DFT results

Zr (P63/mmc), Mn migration by the vacancy mechanism, on Zr's site, paired with a vacancy of Zr by DFT-r2SCAN (remark: this method missed its lab check on differences between solutes) → activation energy of diffusion with equilibrium vacancies 3.27 eV, activation energy of diffusion at a fixed vacancy concentration 0.97 eV
Ru2Al3 (I4/mmm, No. 139), vacancy-assisted copper migration, on Al's site, paired with a vacancy of Al, rich limits set by the pure elements or spontaneous vacancies, ignoring other compounds by DFT-r2SCAN (remark: this method missed its lab check; an upper bound; diffusion in real samples may be far faster) → activation energy of diffusion with equilibrium vacancies (Ru-rich) 2.91 eV, activation energy of diffusion with equilibrium vacancies (Al-rich) 4.18 eV